First-principles data

The band of the skeletal bend at N bonded to two C, Hf and Si (mixed with the skeletal bend at Si bonded to N and three Si; Hf-N stretch of N bonded to two C, Hf and Si; one mode per cell) at the reacting site after the step HfCp(NMe2)3 → Hf(C5H5)(NMe2)2* + NMe2* on clean silicon (100) surface with p(2×2) dimer buckling (slab model with a cell area of 1.2 nm²) was studied in PBEsol (remark: not checked against measurements; the product may have lower forms), where its out-of-plane IR intensity per cell equals 0.2 km/mol. The band of the N-C stretch of CH2 bonded to C and N (mixed with the N-C stretch of CH3 bonded to N; the highest in wavenumber of 4 such; one mode per cell) at the reacting site after the step Hf(NEtMe)4 → Hf(NEtMe)3* + NEtMe* on clean β-Si₃N₄(0001) surface (slab model with a cell area of 1.5 nm²) was studied in r2SCAN+rVV10 (remark: not checked against measurements; the product may have lower forms), where its out-of-plane IR intensity per cell equals 0.0 km/mol. The band of the O-H stretch of OH bonded to two Zn (mixed with the O-H stretch of OH bonded to Ga and In; one mode per cell) at the reacting site after the step O-H* + O-SiH3* → (O)2SiH2* + H2 (earlier: SiH3(NiPr2) binds at O-H and loses NiPr2 as HNiPr2) on amorphous InGaZnO₄ with 6.9 OH/nm² (slab model with a cell area of 1.2 nm²) was studied in r2SCAN+rVV10 (remark: not checked against measurements; one small patch, and a learned potential made the glass; the product may have lower forms), where its out-of-plane IR intensity per cell equals 30 km/mol. The band of the C-C stretch of CH bonded to two C and Mo (mixed with the bend of CH bonded to two C and two Mo; the 3rd highest in wavenumber of 3 such; one mode per cell) at the reacting site after the step C5H5* → C5H4* + H* (earlier: Cp is adsorbed alone) on clean Mo(110) (slab model with a cell area of 1.1 nm²) was studied in r2SCAN+rVV10 (remark: not checked against measurements; the product may have lower forms), where its out-of-plane IR intensity per cell equals 4.1 km/mol. Within PBEsol, the band of the Si-O stretch of O bonded to Si and three Ti (mixed with the symmetric Ti-O stretch of O bonded to Si and three Ti; one mode per cell) at the reacting site after the step O-H* + SiMe3(NMe2) → O-SiMe3* + HNMe2 on TiN(111) terminated by a full O layer in the next N positions, with H bound to one O in three (slab model with a cell area of 0.9 nm²) (remark: not checked against measurements; an idealized termination; the product may have lower forms) is found to have an out-of-plane IR intensity per cell of 84 km/mol. The band of the wag of CH2 bonded to two C (mixed with the C-C stretch of CH bonded to two C and Ru; bend of CH bonded to two C and Ru; one mode per cell) at the reacting site before the step O-H* + O-Ru(EtCp)* → (O)2Ru* + EtCpH (earlier: Ru(EtCp)(dmpd) binds at O-H and loses dmpd as Hdmpd; dmpd = 2,4-dimethylpentadienyl) on amorphous SiO₂ with 4.1 OH/nm² (slab model with a cell area of 1.5 nm²) was studied in PBEsol (remark: not checked against measurements; one small patch, and a learned potential made the glass), where its out-of-plane IR intensity per cell equals 0.4 km/mol. The band of the O-H stretch of OH bonded to Al and Hf (one mode per cell) at the reacting site after the step O-H* + HfCl4 → O-HfCl3* + HCl on amorphous Al2O3 with 7.2 OH per nm² (1.1 nm² cell) was studied in r2SCAN+rVV10 (remark: not checked against measurements; one small patch, and a learned potential made the glass; other bonds also changed, which the equation doesn't show; the product may have lower forms), where its out-of-plane IR intensity per cell equals 31 km/mol. The band of the umbrella of CH3 bonded to Si (3 modes per cell) at the reacting site after the step SiMe3(NMe2) → SiMe3* + NMe2* on clean InP(110) slab (slab model with a cell area of 1.5 nm²) was studied in r2SCAN+rVV10 (remark: not checked against measurements; the product may have lower forms), where its out-of-plane IR intensity per cell equals 11 km/mol. The band of the skeletal bend at N bonded to two C and two Cu (mixed with the rock of CH3 bonded to N; the higher in wavenumber of 2 such; one mode per cell) at the reacting site after the step SiMe3(NMe2) → SiMe3* + NMe2* on clean Cu(111) (slab model with a cell area of 0.9 nm²) was studied in PBEsol (remark: not checked against measurements; the product may have lower forms), where its out-of-plane IR intensity per cell equals 0.1 km/mol. The band of the rock of CH3 bonded to Si (mixed with the antisymmetric Si-C stretch of CH3 bonded to Si; the 2nd highest in wavenumber of 3 such; 2 modes per cell) at the reacting site after the step SiMe3(NMe2) → SiMe3* + NMe2* on clean Ag(111) (slab model with a cell area of 1.2 nm²) was studied in PBEsol (remark: not checked against measurements; the product may have lower forms), where its out-of-plane IR intensity per cell equals 0.1 km/mol. Within rev-vdW-DF2, the band of the C-C stretch of CH bonded to two C and Rh (mixed with the skeletal bend at Rh bonded to two C and 9 Rh; the lower in wavenumber of 2 such; one mode per cell) at the reacting site before the step C5H5* + H* → CpH (earlier: CpH dissociates at a bond to H) on clean Rh(111) (slab model with a cell area of 1.0 nm²) (remark: not checked against measurements) is found to have an out-of-plane IR intensity per cell of 0.8 km/mol. The band of the Si-H stretch of SiH2 bonded to two Ge (the lower in wavenumber of 2 such; one mode per cell) at the reacting site before the step Cl* + H* → HCl(g) (with both atoms from the first of two neighbouring top atoms that aren't dimerised (SiH-Cl and SiH-H); each site atom also has an outer H) on otherwise hydrogen-covered germanium(001)-2×1 with a top layer of silicon (slab model with a cell area of 2.6 nm²) was studied in r2SCAN+rVV10 (remark: not checked against measurements), where its out-of-plane IR intensity per cell equals 4.2 km/mol. Within PBEsol, the band of the symmetric C-H stretch of CH3 bonded to N (5 modes per cell) at the reacting site after the step Hf(NMe2)4 → Hf(NMe2)3* + NMe2* on clean Ir(111) (slab model with a cell area of 1.0 nm²) (remark: not checked against measurements; the product may have lower forms) is found to have an out-of-plane IR intensity per cell of 78 km/mol. Within PBEsol, the band of the antisymmetric Ga-N stretch of N bonded to three Ga and Mo (the highest in wavenumber of 3 such; one mode per cell) at the reacting site after the step MoO2Cl2 → MoO2Cl* + Cl* on clean GaN(101̄0) slab (slab model with a cell area of 1.0 nm²) (remark: not checked against measurements; the product may have lower forms; rough, from few k-points) is found to have an IR intensity per cell summed over both in-plane directions of 600 km/mol. Within r2SCAN+rVV10, the band of the bend of CH bonded to two C and two Ru (the 3rd highest in wavenumber of 3 such; 2 modes per cell) at the reacting site after the step RuCp2 → C10H9Ru* + H* (RuCp2 dissociates at a C-H bond of a ring) on clean Ru(0001) (slab model with a cell area of 1.0 nm²) (remark: not checked against measurements; the product may have lower forms) is found to have an out-of-plane IR intensity per cell of 9.5 km/mol. Within r2SCAN+rVV10, the band of the Si-H stretch of SiH bonded to three Ge (one mode per cell) at the reacting site before the step Si-H* + SiMe3(NMe2) → Si-SiMe3* + HNMe2 on Si0.5Ge0.5(100)-(2×1), with one H on each dimer atom (1.2 nm² cell) (remark: not checked against measurements; one random arrangement of the alloy) is found to have an out-of-plane IR intensity per cell of 18 km/mol. Within rev-vdW-DF2, the band of the bend of CH bonded to two C and two Ta (the 2nd highest in wavenumber of 9 such; 2 modes per cell) at the reacting site after the step RuCp2 → Ru(C5H5)* + C5H5* on bare Ta(110) (1.2 nm² cell) (remark: not checked against measurements; the product may have lower forms) is found to have an out-of-plane IR intensity per cell of 0.0 km/mol. Within r2SCAN+rVV10, the band of the umbrella of CH3 bonded to Si (3 modes per cell) at the reacting site after the step O-H* + SiMe3(NMe2) → O-SiMe3* + HNMe2 on hydroxylated hexagonal La₂O₃(0001) surface with 10.0 OH/nm² (slab model with a cell area of 1.2 nm²) (remark: not checked against measurements; one of several forms of this termination; the product may have lower forms) is found to have an out-of-plane IR intensity per cell of 18 km/mol. The band of the bend of OH bonded to two Hf (mixed with the antisymmetric Hf-O stretch of O bonded to three Hf; the 3rd highest in wavenumber of 4 such; 2 modes per cell) at the reacting site after the step O-H* + O-HfCl3* → (O)2HfCl2* + HCl (earlier: HfCl4 binds at O-H and loses Cl as HCl; one surface proton had also moved) on hydroxylated m-HfO₂(001) with 7.6 bridging OH/nm² (slab model with a cell area of 1.1 nm²) was studied in rev-vdW-DF2 (remark: not checked against measurements; the product may have lower forms), where its out-of-plane IR intensity per cell equals 37 km/mol. Within PBEsol, the band of the rock of AsH2 bonded to Si (one mode per cell) at the reacting site after the step AsH3(g) → AsH2* + H* (at the two atoms of one dimer (bare Si and bare Si)) on clean Si₀.₇₅Ge₀.₂₅(001) (2 × 1) (slab model with a cell area of 2.4 nm²) (remark: not checked against measurements; the product may have lower forms) is found to have an out-of-plane IR intensity per cell of 2.0 km/mol. Within rev-vdW-DF2, the band of the rock of CH3 bonded to N (mixed with the antisymmetric N-C stretch of CH3 bonded to N; the 3rd highest in wavenumber of 3 such; one mode per cell) at the reacting site after the step SiMe3(NMe2) → SiMe3* + NMe2* on clean (1̄11) facet of m-ZrO₂ (slab model with a cell area of 1.3 nm²) (remark: not checked against measurements; the product may have lower forms) is found to have an out-of-plane IR intensity per cell of 0.8 km/mol.